{"compound": "β-Si3N4", "system": "Ir at an interstitial site (Ir_i), defect charge -2, electron spin 1/2, local symmetry ~C3h", "method": "r²SCAN on HSE06 geometries", "remark": "this charge is never the stable one", "integrated spin density summed over all Ir sites [electrons]": 0.36, "integrated spin density summed over all N sites [electrons]": 0.50, "integrated spin density summed over all Si sites [electrons]": 0.14}
{"compound": "gas-phase dissociative ionization e⁻ + Y(NMe2)2(OH) → Y(NMe2)2 + OH⁺ + 2 e⁻", "method": "PBE0-D3(BJ)//ωB97X-D3(BJ)", "remark": "not checked against measurements", "thermochemical reaction threshold ΔE(0 K) [eV]": 18.13}